First-principles data

elementary step CH₂CH* + O* → C₂H₂* + OH* on Mo(321) by harmonic transition-state theory on r2SCAN+rVV10//rev-vdW-DF2 (remark: the same calculation in rev-vdW-DF2 missed its lab check on barriers) → log10 of the forward rate constant in s⁻¹ at 200 °C, per site at unit coverages -0.5, log10 of the forward rate constant in s⁻¹ at 300 °C, per site at unit coverages 2.0, log10 of the forward rate constant in s⁻¹ at 400 °C, per site at unit coverages 3.7, log10 of the reverse rate constant in s⁻¹ at 300 °C, per site at unit coverages 0.2
reaction Ru(hfac)2(CO)2* + O* → Ru(hfac)(CO)2* + CF3C(O)2CHC(CF3)O* on Ru(0001), hfac: hexafluoroacetylacetonate by harmonic transition-state theory on rev-vdW-DF2 (remark: this method missed its lab check on barriers; only an estimate, as no saddle converged) → log10 of the forward rate constant in s⁻¹ at 200 °C, per site at unit coverages -4.4, log10 of the forward rate constant in s⁻¹ at 300 °C, per site at unit coverages -0.9, log10 of the forward rate constant in s⁻¹ at 400 °C, per site at unit coverages 1.6, log10 of the reverse rate constant in s⁻¹ at 300 °C, per site at unit coverages -6.0
elementary step CH₂CCCHCHCH* + O* → CH₂CCCHCHC* + OH* on Rh(211) by harmonic transition-state theory on rev-vdW-DF2 (remark: this method missed its lab check on barriers) → log10 of the forward rate constant in s⁻¹ at 200 °C, per site at unit coverages 1.0, log10 of the forward rate constant in s⁻¹ at 300 °C, per site at unit coverages 3.1, log10 of the forward rate constant in s⁻¹ at 400 °C, per site at unit coverages 4.5, log10 of the reverse rate constant in s⁻¹ at 300 °C, per site at unit coverages -0.7